[r²SCAN] B19 MoRh (Pmma): spread of the SC gap Δ(k) over the FS (r2SCAN, incl. any SOC correction) = 97 %, London magnetic penetration depth of the defect-free crystal = 36 nm, coherence length ξ of the defect-free superconductor from r2SCAN, with any correction for spin-orbit interaction = 135 nm, λep⟨(ħω)²⟩ in r²SCAN, including any correction for spin–orbit coupling = 257 meV², ω_log (r2SCAN, with any SOC correction) = 18.5 meV